DFT results

- GaInAsBi [R3m], (112̄0)-oriented surface, 8.9 Å thick: WC CBM depth below vacuum 4.00 eV
- HgCdSSe [R3m], (112̄0)-oriented surface, 8.6 Å thick: DFT-HSE06 ionization potential (IP) 6.24 eV
- titanium oxybromide [Pmmn]: r²SCAN+rVV10 ΔHf -2.49 eV/atom
- KNa2AsO4 [I-42m], (100) surface, 8.6 Å film: r²SCAN+D3(BJ)-ATM CBM depth below vacuum 2.68 eV
- AlRu [R-3m]: DFT-PBE lattice parameter a 4.248 Å, c lattice constant 5.199 Å, density 7.849 g/cm3, mean nearest-neighbour (NN) spacing 2.600 Å, mean separation ⟨d⟩ between aluminum and its 8 closest neighbors 2.601 Å [lab value: AlRu (CsCl type (B2), Pm-3m): density 7.87 g/cm³ (theoretical density)]
- TiHfS₄ [Pc], (010)-oriented surface, 18.6 Å thick: DFT-PBE CBM depth below vacuum 5.30 eV
- GaBaBO₃H₂ [P6₃/m], point defect Ge_B, x_Ge = 25%: DFT-r2SCAN net magnetic moment of the simulation cell (spin only) 1 μ_B, largest local spin magnetic moment μ_spin 0.236 μ_B
- Si4GeC3 [P-43m], Sb substituting for C, 1 in 12: DFT-PBE lattice parameter a 4.776 Å, average distance from the impurity site to the 4 nearest atoms 2.498 Å, volume change per atom 5.853 %